Crystal, System, Theory, Remark, Result
clean Ru(0001) surface, "C atom (bonded to 3 H and C; one of 2 alike) of intact adsorbed Ru(EtCp)2, coverage 0.99 per nm²", r2SCAN+rVV10, "at best metastable, as a reacted form is lower", bonded C–H distance 1.09 Å; C–C bond length 1.52 Å; z − z(top heavy atom of the adsorbate-free surface) 3.9 Å
α-cristobalite SiO2(101) with 4.9 single silanols per nm², "C atom (in a molecule with no bond to the surface; bonded to H, 2 C and Ru; C-C 1.41 to 1.42 Å, C-Ru 2.22 Å; one of 6 alike) of intact adsorbed (benzene)(1,3-cyclohexadiene)ruthenium, coverage 0.61 per nm²", r2SCAN+rVV10, -, bonded C–H distance 1.08 Å; z − z(top heavy atom of the adsorbate-free surface) 2.1 Å
OH-terminated m-HfO2(001) (7.6 bridging OH nm⁻²), "C atom (in C2H3O2; bonded to 3 H and C) of reacted acetic acid (split into C2H3O2 (on Hf) and H (on O)), coverage 0.95 per nm²", r2SCAN+rVV10, other products may be lower, bonded C–H distance 1.09 Å; C–C bond length 1.50 Å; z − z(top heavy atom of the adsorbate-free surface) 2.7 Å